Q: What does r2SCAN give for monoclinic Si15N19 (space group C2/m)?
A: The magnetic moment is 0.00 μ_B/atom.

Q: What does r2SCAN+rVV10 give for trigonal Sn3Hg3Rb4F18 (space group P-3)?
A: The magnetic moment is 0.00 μ_B/atom.

Task: estimate the PBEsol result for tetragonal In4Mg3Ca (space group P4/mmm).
Answer: magnetic moment 0.00 μ_B/atom

Q: What does PBEsol give for trigonal AuSb8 (space group P-3m1)?
A: The magnetic moment is 0.00 μ_B/atom.

Q: What does r2SCAN give for Li2AuIn2 (space group I41/amd)?
A: The magnetic moment is 0.00 μ_B/atom.

Q: What does r2SCAN give for Er2Pd6Be (space group Fm-3m) (remark: 4f moments left out)?
A: The magnetic moment is 0.00 μ_B/atom.

Task: estimate the r2SCAN result for monoclinic NbRb2O3F (space group Cm).
Answer: magnetic moment 0.00 μ_B/atom

Q: What does HSE06+D3 give for tetragonal MgSrS4 (space group I422)?
A: The magnetic moment is 0.00 μ_B/atom.

Task: estimate the HSE06+D3 result for hexagonal Zn4NaAsTe3 (space group P6_3mc).
Answer: magnetic moment 0.00 μ_B/atom

Task: estimate the r2SCAN result for Nd4Ti3O12 (space group R-3) (remark: 4f moments left out).
Answer: magnetic moment 0.00 μ_B/atom

Task: estimate the r2SCAN+rVV10 result for trigonal Bi2CaO2F (space group P-3m1).
Answer: magnetic moment 0.00 μ_B/atom

Task: estimate the r2SCAN result for orthorhombic Zn3Cu (space group Cmcm).
Answer: magnetic moment 0.00 μ_B/atom

Q: What does PBE give for rhombohedral Pd2BiI2 (space group R3m)?
A: The magnetic moment is 0.00 μ_B/atom.

Task: estimate the r2SCAN result for orthorhombic NbSr3Sb3O (space group Pnma).
Answer: magnetic moment 0.00 μ_B/atom

Q: What does LDA give for Rb2UZrO6 (space group Fm-3m)?
A: The magnetic moment is 0.00 μ_B/atom.

Q: What does r2SCAN give for tetragonal SrNaP (space group P4/nmm)?
A: The magnetic moment is 0.00 μ_B/atom.